DFT results

MoSe$_{2}$ (0001) [P6$_{3}$/mmc]/CdSe (111)A [F-43m] interface | r2SCAN+rVV10 with HSE06 band edges | valence offset (film less substrate): -0.0299 eV | conduction offset (film less substrate): -0.0188 eV
MgCl$_{2}$ (0001) [P-3m1]/MgO$_{2}$H$_{2}$ (0001) [P-3m1] interface | r2SCAN+rVV10 with HSE06 band edges | valence offset (film less substrate): -3.43 eV | conduction offset (film less substrate): -2.97 eV